Within vdW-DF2, ScInN2 (C2/m) (remark: doubtful) is found to have an average electron effective mass of 0.18 m_e.